Formula; Space group; System; Method; Result
MnP-type PtGe; Pnma; (100) surface, 11.7 Å film; PBE; "mean nearest-neighbour (NN) spacing 2.505 angstrom; geometric slab thickness excluding atomic radii 10.84 angstrom; min. internuclear distance 2.464 angstrom"
CuPt-ordered InGaP2(11-20) surface; -; 4.0 Å film; r2SCAN; ionization potential 5.76 eV